Simulation summary

1. low-density a-InGaZnO4 (ρ = 5.24 g/cm³), O atom (bonded to 1 In and 2 Zn; 2.64 Å from the defect) at interstitial H (charge +1; as a hydroxyl; nearest metals Zn at 2.4 Å, Zn at 2.5 Å, In at 2.7 Å, Ga at 3.5 Å and In at 3.6 Å): HSE06 on r²SCAN geometries (remark: such values missed their lab check; a learned potential made the glass) quadrupole coupling C_Q of ¹⁷O 5.01 MHz